gas-phase ion-pair formation e⁻ + Hf(NiPr2)(OMe)3 → Hf(NiPr2)(OMe)2⁺ (rearranged) + OCH3⁻ + e⁻ | ωB97M-V//ωB97X-D3(BJ) (remark: not checked against measurements) | thermodynamic energy threshold E_thr at 0 K: 8.95 eV
As on Ga's site near the interface of Al2O3 on As-terminated In0.5Ga0.5As(001), 5.4 Å into the In0.5Ga0.5As from interface 2, the lower As-terminated (001) face of In0.5Ga0.5As against Al2O3, at a site bonded to 4 As | HISS (remark: one site in one model; a metastable level in HSE06; not converged with the cell's size; the same calculation in HSE06 missed its lab check) | E(-1/-2) − E_V, with E_V of In0.5Ga0.5As: 0.83 eV
OH-terminated amorphous HfO2 (6.7 OH nm⁻²), surface O atom (bonded to Hf, and to Hf of the adsorbate; 0.3 Å below the adsorbate-free surface's top heavy atom) beside the adsorbed product of the step O-H* + O-HfCl3* → (O)2HfCl2* + HCl (earlier: HfCl4 binds at O-H and loses Cl as HCl), coverage 0.84 per nm² | HSE06 ΔSCF on r²SCAN+rVV10 geometries (remark: its lab check passed, but had no case like this; one small patch, and a learned potential made the glass; the product may have lower forms) | O 1s binding energy (referenced to the vacuum level of the adsorbate-free surface, calibrated to one measured line): 534.12 eV | E_B(O 1s) − E_B(substrate O 1s): -0.23 eV
OH-terminated SiO2(101) (α-cristobalite, single silanols, 4.9 OH nm⁻²), etch step (*O)3Si(NH2) + HCl(g) → (*O)2SiCl(NH2) + *OH (HCl breaking the Si-O back bond), 1.63 nm² cell | transition-state theory on HSE06-D3(BJ)//r²SCAN+rVV10 with a ωB97M-V cluster correction (remark: r2SCAN+rVV10 missed its lab check on barriers; a higher saddle may lie on the way; a proton is already shared or passed in the adsorbed state) | log10 of the elementary-step rate constant in s⁻¹ from the adsorbed state at T = 25 °C: -18.9 | log10 of the elementary-step rate constant in s⁻¹ from the adsorbed state at T = 250 °C: -5.3 | log10 of the elementary-step rate constant in s⁻¹ from the adsorbed state at T = 600 °C: 2.0
amorphous Al2O3 bearing F, in a rearranged configuration, one impact of a neutral 35 eV Ar atom, incident along the normal, aimed at a point 0.1 Å from the highest atom, which is F, on a line that passes 0.07 Å from F 1.3 Å above the top and 0.98 Å from Al at the top, slab at 0 K | PBEsol on r²SCAN geometries (remark: not checked against measurements; one trajectory, not a mean; a learned potential made the glass) | net energy change of the relaxed slab plus any departed species at rest, relative to the pristine slab and the free projectile: 1.45 eV
amorphous oxide with a metal composition of In:Ga:Zn = 1:3:6, Zn atom (bonded to 4 O and 1 H; to 4 O without the defect; 1.80 Å from the defect) at an O vacancy with one H 2.5 Å away (charge -1; as H on metal; the missing O was bonded to 1 Ga and 2 Zn; the metals nearest to the vacant site are Zn at 1.3 Å, Ga at 1.7 Å, Ga at 2.8 Å, Zn at 2.9 Å and Zn at 3.4 Å) | r2SCAN meta-GGA (remark: such values missed their lab check; a learned potential made the glass; metals trap two of the electrons, and in HSE06 such forms are almost never as stable as charge +1) | ⁶⁷Zn quadrupolar coupling constant C_Q: -8.6 MHz | electric-field-gradient (EFG) asymmetry η: 0.83
hydroxylated monoclinic ZrO2(-111) surface (4.5 bridging OH/nm²), C atom (in C2H6NZr; bonded to 3 H and N; one of 2 alike) of the adsorbed product of the step O-H* + (O)2Zr(NMe2)2* → (O)3Zr(NMe2)* + HNMe2 (earlier: Zr(NMe2)4 binds at O-H and loses NMe2 as HNMe2, then the grafted group loses NMe2 as HNMe2 to another O-H), coverage 0.75 per nm² | PBEsol ΔSCF on r²SCAN+rVV10 geometries (remark: not checked against measurements; the product may have lower forms) | ΔBE C 1s vs. isolated Zr(NMe2)4 molecule (C bonded to 3 H and N, 8-atom average): -0.84 eV
missing O atom with 2 H atoms added, near the boundary of amorphous Al2O3 on amorphous SiO2, 0.5 Å into the amorphous SiO2 from interface 1 | HISS (remark: one site in one model; includes a wider rearrangement of the stack; not checked against measurements) | energy of reaction for passivation, atoms referenced to H2 molecules, Fermi energy at midgap of a-Al2O3 (negative = exothermic): -0.89 eV